Calculated properties

* isolated slab with 3 metal-atom layers built from bulk P42/nmc ZrO<sub>2</sub> in the (101) orientation, indices in the a, b, c = 3.6, 3.6, 5.2 Å setting, adsorbate-free: r²SCAN+rVV10 (remark: not checked against measurements; the k-mesh can miss a band edge) electron affinity from the bulk CBM, averaged over both surfaces 3.01 eV
* low-density a-InGaZnO<sub>4</sub> (ρ = 5.24 g/cm³), O atom (bonded to 1 Ga and 2 Zn at 1.84 to 1.93 Å), pristine, quenched model 2: LAK on r²SCAN geometries (remark: such values missed their lab check; a learned potential made the glass) ¹⁷O quadrupolar coupling constant C_Q 3.83 MHz
* aqueous cleavage of the Si-O bond of Si(OPO(OH)2)(OSiH3)2-OSiH3 (a cluster model of SiO2) by water (helped by H3PO4), 3 additional explicit water molecules, 1 M etchant, associative mechanism: r²SCAN-D4/SMD//B3LYP-D4 (remark: this method missed its lab check) largest free energy barrier at 25 °C measured from the reactants or any preceding minimum 49.6 kJ/mol, lg(k/s⁻¹) per bond from Eyring theory at 25 °C and c(etchant) = 1 mol/L 4.1
* bare Cu(111) slab, C atom (in C2H6N; bonded to 3 H and N; one of 2 alike) of the adsorbed product of the step Ti(NMe2)4 → Ti(NMe2)3* + NMe2*, surface coverage 1.14 nm⁻²: r²SCAN on r²SCAN+rVV10 geometries (remark: the product may have lower forms) Bader atomic charge q(C) in the electronic ground state 0.36 e, net Bader charge of the core-ionized carbon atom, core-hole charge included -0.75 e, Bader electron gain ΔN of the adsorbate in response to core ionization (overestimates the transferred charge) 0.57